[r2SCAN meta-GGA] Li2Pb2S3 [C2/m]: bulk modulus K = 29 GPa
[DFT (PBEsol)] Pt2SnBi [P-6m2, no. 187]: bulk modulus K = 130 GPa
[DFT (PBEsol)] Pd7Cu4In [P-1]: bulk modulus K = 179 GPa
[PET-OMAD-S (machine-learned potential)] AgPd3Zn2Si4 [C2, no. 5]: bulk modulus K = 122 GPa
[SevenNet-l3i5 (machine-learned potential)] LaHfSbO6 [P312, no. 149]: bulk modulus K = 125 GPa
[PET-OMat-S+D3(BJ) (machine-learned potential)] Ca2SCl2 [R-3m]: bulk modulus K = 27 GPa
[MACE-MPA-0 (machine-learned potential)] Mg2Au3Ag2Hg2 [Cm, no. 8]: bulk modulus K = 77 GPa
[PET-OMat-S (machine-learned potential)] ordered Mo0.875W0.125N [C2/m, no. 12]: bulk modulus K = 358 GPa
[SevenNet-0 (machine-learned potential)] K2AgVCl6 [P-3m1, no. 164]: bulk modulus K = 15 GPa
[DFT (PBEsol)] Mg2Cd2S3Se [Cm, no. 8]: bulk modulus K = 56 GPa
[DFT (PBEsol)] Ta8Rh2GaSn [P422, no. 89]: bulk modulus K = 211 GPa
[SevenNet-l3i5 (machine-learned potential)] Ni2Fe2Co2Pd [Pm, no. 6]: bulk modulus K = 114 GPa
[PET-OMat-S (machine-learned potential)] Ni8Au3 [C2/m, no. 12]: bulk modulus K = 179 GPa
[DFT (PBEsol)] In4GaAs2Sb3 [I-4m2, no. 119]: bulk modulus K = 48 GPa
[DFT (PBEsol)] Sn3GeSi2 [Cm, no. 8]: bulk modulus K = 58 GPa
[r2SCAN meta-GGA] CsLiCd3O4 [Cm, no. 8]: bulk modulus K = 76 GPa
[MACE-MPA-0 (machine-learned potential)] HfZrSn [Pnma, no. 62]: bulk modulus K = 105 GPa
[DFT (PBEsol)] Y3CuAl3Si2 [P-62m, no. 189]: bulk modulus K = 95 GPa
[MEAM (force field)] Mn2Fe3Ni2 [C2/m, no. 12] (remark: not the ground state): bulk modulus K = 162 GPa
[r2SCAN meta-GGA] Zr3AlN [Cmcm, no. 63]: bulk modulus K = 146 GPa
[optPBE-vdW] Mg2Pd8Zn [P4/mmm, no. 123]: bulk modulus K = 121 GPa
[DFT (PBEsol)] SrSnF6 [Fm-3m]: bulk modulus K = 51 GPa
[PET-MAD-S 1.6 (machine-learned potential)] CaMgSe2 [Amm2, no. 38]: bulk modulus K = 45 GPa
[PET-OMat-S (machine-learned potential)] ZrIrCuAl [F-43m, no. 216]: bulk modulus K = 159 GPa
[SevenNet-0 (machine-learned potential)] BaSr5Ti4O14 [Cmmm]: bulk modulus K = 132 GPa
[DFT (PBEsol)] WNi3Zn2 [P4/mmm, no. 123]: bulk modulus K = 200 GPa
[SevenNet-0 (machine-learned potential)] Ta2NbVN4 [P-6m2, no. 187]: bulk modulus K = 332 GPa
[DFT (PBEsol)] SrCd6Ag4 [P-6m2, no. 187]: bulk modulus K = 67 GPa
[Stillinger-Weber (force field)] Zn5SeTe4 [I-4m2]: bulk modulus K = 59 GPa
[SevenNet-l3i5 (machine-learned potential)] Sc2CuS2Te2O14 [P-1, no. 2]: bulk modulus K = 48 GPa
[rev-vdW-DF2] ordered HgSe0.5S0.5 [P21/m, no. 11]: bulk modulus K = 21 GPa
[rVV10] RhTeBr [C2/m]: bulk modulus K = 38 GPa